Calculated properties

SiC in F-43m, V on Si's site at the C core of the Lomer edge dislocation, Burgers vector 1/2⟨110⟩, line along ⟨110⟩, glide plane (001), core structure: 5/7 ring, one defect per 12.3 Å of line / DFT (r2SCAN) (remark: not checked against measurements; the crystal between the cell's cores is strongly sheared) / transition level above the bulk valence band (+1/0, at the core) 0.58 eV / transition level above the bulk valence band (0/-1, at the core) 1.07 eV / transition level above the bulk valence band (+1/0, in the bulk) 1.07 eV